Simulation summary

Crystal	Space group	Case	Functional	Theoretical bandgap [eV]
Ga₃P₂As	P3m1, No. 156	-	HSE12	2.31
W2TiSiC4	P3m1	+2% biaxial strain in the (0001) plane, other dimensions held	DFT (PBEsol)	0.00
BaBi	P-6m2	-	hybrid DFT (HSE06)	0.00
CaHgBr2	R-3m	-	DSH	5.02